According to DFT-r2SCAN, silicon-on-molybdenum-site plus molybdenum monovacancy pair in molybdenum disilicide (MoSi2) in I4/mmm (remark: not checked against measurements; a lower path may exist) has an in-plane migration volume ΔV_m (basal plane) of 8.7 Å³, an in-plane attempt frequency ν* (Vineyard), basal plane of 68 THz and a magnitude of the imaginary frequency at the saddle point for basal-plane migration of 2.8 THz.